DFT results

second intermediate in the aqueous cleavage of the Si-N bond of Si(NHSiH3)2F-NHSiH3 (a cluster model of silicon nitride) by water, 3 further explicit waters, in pure water, associative path; at this point: adduct
functional: ωB97M-V/SMD//B3LYP-D4
WBI(Si–N_leaving): 0.43
IAO partial charge of the central Si: 1.79 e
leaving N atom charge (IAO): -0.94 e
Wiberg bond order (WBO) of the new silicon–oxygen bond: 0.66

α-Al2O3 (0001), clean surface, reaction Al(acnac)3* + 3 H* (on O) → Al vacancy holding 3 H + Al(acnac)3(g) (acnac = 4-iminopent-2-en-2-olate) at a top Al atom (originally bonded to 3 O), surface unit cell of 1.37 nm²
functional: RPBE//r²SCAN+rVV10
remark: not checked against measurements; a state may be metastable; crowded by its periodic images
etch product desorption energy: 2.22 eV

the gas-phase dissociative ionization e⁻ + ZnCp2 → ZnCp⁺ + Cp + 2 e⁻
functional: r²SCAN-D4//ωB97X-D3(BJ)
remark: not checked against measurements
minimum energy thermochemically required for the reaction at 0 K: 10.12 eV

SiO2 on Si(111) (model 2), Si dangling bond (backed by three Si, a centre of the Pb family) near the interface, 1.6 Å into the Si from interface 1, Fermi level at the VBM of Si, against H2 molecules
functional: HISS
remark: one site in one model; not checked against measurements
formation energy in charge state +1, referenced to the H-passivated site: 1.10 eV
formation energy in charge state 0, referenced to the H-passivated site: 1.26 eV
formation energy in charge state -1, referenced to the H-passivated site: 2.54 eV

HCHO* -> HCO* + H* on IrSi(011) with Si termination, in the b < a < c setting
functional: harmonic transition-state theory on rev-vdW-DF2
remark: this method missed its lab check on barriers
log10 of the forward rate coefficient in s⁻¹ at 200 °C: 7.1
log10 of the forward rate coefficient in s⁻¹ at 300 °C: 8.1
log10 of the forward rate coefficient in s⁻¹ at 400 °C: 8.9
lg(k_rev/s⁻¹) at 300 °C, site-normalised, unit coverages: 8.2
log₁₀ of the surface reaction probability per collision from the gas phase at 300 °C: 0.0

C in #227, F on a lattice site, charge 0, spin 3/2, about C3v symmetry, nucleus: F with 1 C at 1.35 Å, part of the defect, 2.02 Å from the atom with the most spin
functional: hybrid DFT (HSE06)
remark: a state with opposed spins is lower; not HSE06's ground state
net spin within the atom's Voronoi cell: 0.196 electrons
l = 0 projected spin population in the atom's PAW sphere: 0.028 electrons
site-projected net spin of p character (PAW sphere): 0.105 electrons

N_O defect in amorphous InGaZnO4 with a low mass density of 5.24 g cm⁻³, at an O site with original bond lengths of 1.84 and 1.84 Å (Ga–O) and 2.04 Å (Zn–O)
functional: hybrid DFT (HSE06)
remark: a learned potential made the glass; not checked against measurements, and a related check on crystals missed; a single hole may be bound too weakly; one site in one model
defect correlation energy U_eff: 0.57 eV

CH2OH/Pt(111)
functional: RPBE//rev-vdW-DF2
remark: the same calculation in rev-vdW-DF2 missed its lab check
formation energy taking CH4(g), H2O(g) and H2(g) as reference states: 1.50 eV

dissociative attachment process e + ZnCl(OCH2CF3) → Cl⁻ + Zn(OCH2CF3) in the gas phase
functional: PBE0-D3(BJ)//ωB97X-D3(BJ)
remark: not checked against measurements
minimum energy thermochemically required for the reaction at 0 K: 0.86 eV

an isolated pair of neutral Nb atoms, lowest electronic state found, classical scattering by the repulsive part of the potential, by centre-of-mass energy
functional: scalar-relativistic PBE0
remark: not checked against measurements
σMT(E = 100 eV): 4.42 Å²
σMT(E = 300 eV): 2.98 Å²
σMT(E = 1000 eV): 1.71 Å²
σMT(E = 3000 eV): 0.891 Å²

Cu_1 on Ru(10-10)
functional: transition-state theory on PBEsol
remark: the same calculation in r2SCAN+rVV10 missed its lab check on barriers
hop frequency per pathway in the second easiest direction at 25 °C: 0.015 s⁻¹
hop frequency per pathway in the second easiest direction at 100 °C: 11 s⁻¹
hop frequency per pathway in the second easiest direction at 250 °C: 21000 s⁻¹
hop frequency per pathway in the second easiest direction at 400 °C: 1.4e+06 s⁻¹

free pair of neutral silicon and vanadium atoms, lowest-energy electronic solution found, vs. two non-interacting atoms
functional: scalar-relativistic r²SCAN
remark: not checked against measurements; r2SCAN's free V atom has a configuration that isn't the lowest in CCSD(T)
potential energy of interaction with the atoms 1.4 Å apart: 9.408 eV
potential energy of interaction with the atoms 1.5 Å apart: 5.227 eV
potential energy of interaction with the atoms 1.6 Å apart: 2.444 eV
potential energy of interaction with the atoms 1.8 Å apart: -0.600 eV
potential energy of interaction with the atoms 2 Å apart: -1.774 eV

CH3 surface species on ScSi(010) with Sc and Si in the topmost layer (axis lengths c < a < b)
functional: r²SCAN+rVV10//rev-vdW-DF2
remark: the same calculation in rev-vdW-DF2 missed its lab check; the program warned about an electronic state
adsorption energy (negative values indicate binding): -2.22 eV
energy of formation from CH4(g) and H2(g): 0.13 eV

complex formation equilibrium NH3 + [Pt(H2O)4]²⁺ ⇌ [Pt(NH3)(H2O)3]²⁺ + H2O in aqueous medium
functional: ωB97M-V/SMD//B3LYP-D4 with no outer waters
remark: this method missed its lab check; the method's mean absolute error on like measurements is 8.1 log units
log10 of the stability constant at 25 °C: 16.5
standard reaction Gibbs energy at 25 °C: -94.0 kJ mol⁻¹

Ge(100)-2×1 saturated with one OH and one H per dimer (OH groups aligned on one side of the row), band of the twist of CH2 bonded to C and N (mixed with the wag of CH2 bonded to C and N; the higher in wavenumber of 2 such; one mode per cell) at the reacting site after the step O-H* + Hf(NEtMe)4 → O-Hf(NEtMe)3* + HNEtMe, 1.3 nm² supercell
functional: r²SCAN+rVV10
remark: the product may have lower forms
relative contribution of the named vibration to the band: 47 %

a-InGaZnO (In:Ga:Zn = 4:2:3), O atom (bonded to 2 Ga and 1 Zn at 1.86 to 2.07 Å), non-defective cell, melt-quench realization 2
functional: r²SCAN with semicore states
remark: such values missed their lab check; a learned potential made the glass; the sign means little, as η is near 1
¹⁷O quadrupolar coupling constant C_Q: 4.70 MHz